- AlN(10-10), with one NH2 on each top Al and one H on each top N, after adsorbing 1.1 HCl per nm², A = 0.93 nm² per surface cell: HSE06//r²SCAN+rVV10 valence band maximum of the slab's upper half relative to vacuum -6.42 eV, LUMO level of the upper half of the slab relative to vacuum -1.55 eV
- Si(111), with one H on each top Si atom, after replacing 5.2 H per nm² by F, 1.15 nm² cell: r²SCAN+rVV10 (remark: this method missed its lab check on level shifts) valence band maximum of the slab's upper half relative to vacuum -6.10 eV, LUMO level of the upper half of the slab relative to vacuum -4.88 eV